* BaBiO6Rh (space group P312, #149), (11-20) slab, 5.4 Å slab: LDA maximum atom-resolved spin moment 0.001 Bohr magnetons
* AsGa3PSb (space group Pmn2_1, #31), Be_Ga defect (next to 1 As, 2 P and 1 Sb), 1 in every 12 substituted: r²SCAN (remark: doubtful) ΔE_sub 0.6 eV
* Al2CFe2La2 (space group C2/m, #12): BEEF-vdW (remark: doubtful: it includes the strain energy of another functional's geometry) enthalpy of formation -0.3 eV/atom
* MnPRh (space group Pnma, #62), (001) slab, 7.0 Å slab: PBEsol+DMFT largest long-lived d-shell local moment in the paramagnetic state 3.545 Bohr magnetons, instantaneous d-shell moment (maximum over sites) 3.692 Bohr magnetons
* AsS2Tl (space group P-1, #2): HSE calculated minimum direct band gap 1.922 eV [lab value: AsS2Tl (lorandite, P21/c): band gap = 1.8 eV]
* BGaInP3 (space group Cm, #8), H_i^× defect, 36-atom supercell: r²SCAN maximum displacement of a host atom from its unrelaxed position 0.607 angstrom
* Zn2ZrGe2 (space group Cmcm), (001) surface, 7.6 Å film: r2SCAN+SOC (remark: doubtful: it includes the strain energy of another functional's geometry) specific surface energy 1.3 J/m^2
* LiNaS (space group P4/nmm, #129), Pb_Na defect, dopant: Pb, 6.25%: GGA-PBEsol net spin magnetisation per cell 1 Bohr magnetons, maximum atom-resolved spin moment 0.279 Bohr magnetons
* Hg3STe2 (space group Imm2), (010) surface, 20.1 Å film: HSE calculated minimum direct band gap 0.512 eV
* OSc6Sn2, (0001) film, ca. 10 Å thick, in the ordered crystal's own setting: GGA-PBEsol vacuum work function 3.8 eV
* CoNi2Pt2Si4 (space group P3m1, #156), (11-20) slab, 7.8 Å slab: HISS electronic density of states near the Fermi level (within about 0.2 eV) 0.323 states/eV per atom
* BiBr6CsSr (space group P312, #149), Bi_Br^× defect, 27-atom supercell: r2SCAN+D4 calculated largest energy gap near the Fermi level 1.428 eV, calculated energy gap between occupied and unoccupied states 1.428 eV
* BaIn2Rh, (001) film, ~8 Å thick, outermost In replaced by Mg: GGA-PBEsol vacuum work function 3.3 eV
* BaGaSb3Sn (space group P2_1/m, #11), V_Sb^× defect (next to 3 Sn), 24-atom supercell: r²SCAN electronic density of states near the Fermi level (within about 0.4 eV) 0.262 states/eV per atom
* InGa5AsSb5 (space group P3m1), neutral Sb-on-Ga antisite (site 5 of 5), 36-atom cell: optB88-vdW (remark: doubtful) net spin magnetisation per cell 0.445 Bohr magnetons, maximum atom-resolved spin moment 0.040 Bohr magnetons
* NiRhScZn (space group F-43m, #216): HSEsol electronic density of states near the Fermi level (within about 0.4 eV) 0.369 states/eV per atom
* Rb2SnSrTe4 (space group I-42m, #121), (001) slab, 11.9 Å slab: LDA electron affinity 4.3 eV
* ordered Sn0.4375Si0.0625Ge0.5 (space group P1, #1), Si_Ge^× defect (site 1 of 8), 32-atom supercell: HSE calculated energy gap between occupied and unoccupied states 0.106 eV
* Hf3OZr (space group Pm-3m, #221), S_O defect, 1 in every 8 substituted: r2SCAN+D3(BJ)-ATM ΔE_sub 2.9 eV
* ordered Sn0.375Ge0.25Si0.375 (space group Pmm2, #25), Sn_Ge^× defect (site 1 of 2), 32-atom supercell: r²SCAN calculated energy gap between occupied and unoccupied states 0.000 eV
* AsPt5Zn (space group P4/mmm, #123), Zn_As^× defect, 28-atom supercell: GGA-PBEsol electronic density of states near the Fermi level (within about 0.4 eV) 0.641 states/eV per atom
* BC3Hf4 (space group Pm-3m, #221), Hf_i^× defect, 32-atom cell, μi = μi(pure element): rSCAN (remark: doubtful: it includes the strain energy of another functional's geometry) formation energy E_f 8.0 eV
* KNaRbSb (space group F-43m, #216), P_Sb defect, 1 in every 8 substituted: OFR2 calculated largest energy gap near the Fermi level 1.002 eV, calculated energy gap between occupied and unoccupied states 1.002 eV
* Cd2S6SeZn5 (space group R3m, #160): SCAN0 calculated largest energy gap near the Fermi level 2.740 eV, calculated energy gap between occupied and unoccupied states 2.740 eV